We ran HSE06 (partly with r2SCAN force constants) + T-matrix and Boltzmann transport on fluorine incorporated on the carbon sublattice (FC) in 4H-silicon carbide (4H polytype, hexagonal (h) C site, charge -1, F relaxed off the site, no free-carrier scattering, 1e20 defects/cm³) (remark: the same calculation in r2SCAN missed its lab check on dopants that give free carriers; the defect's scattering is probably a little low; from a small supercell, whose images affect the defect strongly) and found that its average phonon-defect scattering rate at 2 THz due to force-constant changes only is 0.63 ns⁻¹, its average phonon-defect scattering rate at 3 THz due to force-constant changes only is 4.0 ns⁻¹, its average phonon-defect scattering rate at 4 THz due to force-constant changes only is 19 ns⁻¹, its average phonon-defect scattering rate at 6 THz due to force-constant changes only is 210 ns⁻¹, its average phonon-defect scattering rate at 8 THz due to force-constant changes only is 170 ns⁻¹ and its average phonon-defect scattering rate at 12 THz due to force-constant changes only is 130 ns⁻¹. We ran PBE0-D3(BJ)//ωB97X-D3(BJ) on gaseous Ni(C2H5)Cp and found that its S–T gap (E$_{triplet}$ − E$_{singlet}$) is 1.4 kJ mol⁻¹.